DFT results

We ran HSE06 on cubic barium titanate (No. 221) and found that its calculated E$_{gap}$ is 3.00 eV. Measurements on BaTiO3 (Pm-3m) find a band gap of 3.41 eV (thermal gap from high-temperature equilibrium conductivity (above 600 C), conductivity minimum vs PO2). We ran rev-vdW-DF2 on monoclinic Pb$_2$STe (No. 6) and found that its calculated E$_{gap}$ is 0.52 eV.